DFT results

Formula & Symmetry & Functional & Result \\
\hline
Sn3SbTe4 & I4/mmm & r2SCAN+rVV10 & DOS at the Fermi level (SOC included) 0.34 per eV per atom \\
FeRh2Ti3 & Cmmm & r²SCAN & volume magnetization μ0M 0.16 T; degree of spin polarisation at the Fermi energy 30 % \\
Na2PaHfSe4 & P2/m & r²SCAN & volume 24.0 Å³/atom \\
CuS7SiY3 & P6_3 & r²SCAN & electron mass m* in the basal (ab) plane 0.98 m₀; electron effective mass along [001] 0.73 m₀ \\
AlCu8Zn2 & C2/m & r²SCAN & EFG tensor eigenvalue Vzz for Zn -0.86 ×10²¹ V/m²; EFG asymmetry parameter η at the Zn site 0.08; magnitude of the Zn quadrupole coupling constant 2.54 MHz; highest NQR transition frequency for Zn 0.761 MHz; EFG tensor eigenvalue Vzz for Al 0.28 ×10²¹ V/m²; EFG asymmetry parameter η at the Al site 0.20 \\
Ru2TiV & P4/mmm & r²SCAN & CIELAB lightness 83; colour parameter a* -1; color parameter b* -2; CIE 1976 a,b chroma 2 \\
CaNpO6Sc & P-31c & r²SCAN & magnitude of the O quadrupole coupling constant 1.86 MHz; highest NQR transition frequency for O 0.556 MHz \\
In3La9O2 & P-3m1 & r²SCAN & single-crystal elastic constant C11 91.9 GPa; single-crystal elastic constant C12 32.6 GPa; single-crystal elastic constant C13 31.7 GPa; single-crystal elastic constant C33 83.9 GPa; single-crystal elastic constant C44 25.2 GPa; single-crystal elastic constant C14 -1.0 GPa \\